Calculated properties

## 4H-silicon carbide (P63mc, no. 186), gold in an interstitial position, 4H polytype, charge 0, spin 1/2, about C1 symmetry, nucleus: Si with 4 C at 1.81 to 1.90 Å, 2.69 Å from the atom with the most spin
r²SCAN on HSE06 geometries results
remark: this charge is never the stable one
local spin population from Voronoi analysis: 0.041 electrons

## monoclinic hafnium dioxide, tin–tungsten complex (Sn_Hf–W_Hf), charge 0, spin 1, about C1 symmetry, nucleus: W with 7 O at 2.02 to 2.19 Å, part of the defect and with the most spin
DD-PBE0 on HSE06 geometries results
local spin population from Voronoi analysis: 1.497 electrons